DFT results

optB86b-vdW gives CuTe2Cl [Pcca] a net magnetic moment of 0.00 μB/atom. r²SCAN+rVV10 predicts that antimony arsenide (SbAs) [Pmna] has a net magnetic moment of 0.00 μB/atom. r2SCAN gives RhNbO4 [P21] a net magnetic moment of 0.00 μB/atom. r2SCAN predicts that Y2MoN4 [I4/mmm] has a net magnetic moment of 0.00 μB/atom.